Simulation summary

Compound, Symmetry, Method, Result
C30H30Er2N2O16, No. 2, r2SCAN+rVV10, principal component of the electric field gradient at the nitrogen site -7.22 ×10²¹ V/m²; EFG asymmetry parameter η at the N site 0.13; abs(CQ) for N 3.57 MHz; highest N NQR frequency 2.79 MHz
Sr2NiSi3, No. 25, r2SCAN meta-GGA, principal component of the electric field gradient at the nickel site -2.77 ×10²¹ V/m²; EFG asymmetry parameter η at the Ni site 0.32; abs(CQ) for Ni 10.8 MHz; highest Ni NQR frequency 5.51 MHz
FeNi3Ge, C2/c, r2SCAN meta-GGA, principal component of the electric field gradient at the iron site 1.48 ×10²¹ V/m²; EFG asymmetry parameter η at the Fe site 0.08; principal component of the electric field gradient at the germanium site -1.36 ×10²¹ V/m²; EFG asymmetry parameter η at the Ge site 0.23; abs(CQ) for Ge 6.45 MHz; highest Ge NQR frequency 1.07 MHz
RbPuP2S7, No. 14, r2SCAN meta-GGA, number of electrons in occupied 4p states per Rb atom 6.0; barycentre of the filled part of the Rb 4p band referenced to the valence band edge Ev -10.96 eV; number of electrons in occupied 6d states per Pu atom 1.9; number of electrons in occupied 5f states per Pu atom 5.3; barycentre of the filled part of the Pu 5f band referenced to the valence band edge Ev -0.66 eV; number of electrons in occupied 3p states per P atom 2.8
Cu2ZnSiTe2S2, No. 42, r2SCAN meta-GGA, splitting of the top two valence bands 0.74 eV
YScNi2Bi2, No. 6, r2SCAN meta-GGA, computed band gap Eg 0.3 eV
Y3Pt2AuIn3, P-62m, r2SCAN meta-GGA, absorption cross section per unit volume of a small sphere in water from 400 to 700 nm 15 μm²/μm³; absorption cross section per unit volume of a small sphere in water from 700 to 1350 nm 5.1 μm²/μm³
Rh3PtGe2, No. 26, r2SCAN meta-GGA, Bader partial charge averaged over Rh sites -0.25 e; Bader partial charge averaged over Pt sites -0.45 e; Bader partial charge averaged over Ge sites 0.60 e
Ag7Zn5Sn, No. 44, r2SCAN meta-GGA, Bader partial charge averaged over Ag sites -0.16 e; Bader partial charge averaged over Zn sites 0.18 e; Bader partial charge averaged over Sn sites 0.21 e
Fr2VS2, No. 72, r2SCAN+rVV10 shifted to the HSE06 gap, long-wavelength refractive index 2.26; clamped-ion dielectric permittivity ε(∞) 5.13; refractive index at a wavelength of 589 nm 2.22; double refraction at long wavelengths 0.170; Δn at 589 nm 0.496; threshold energy for direct absorption of 1 per micrometer 1.51 eV
Rb2CaCu2Cl6, No. 12, r2SCAN+rVV10, hole effective mass along [010] 1.9 mₑ; valence-band hole effective mass at an angle of 16° to a 9.7 mₑ; hole effective mass at 16° from the normal to the ab plane 42 mₑ
MgAu5Zn4, No. 123, r2SCAN meta-GGA, Bader partial charge averaged over Mg sites 1.63 e; Bader partial charge averaged over Au sites -0.82 e; Bader partial charge averaged over Zn sites 0.62 e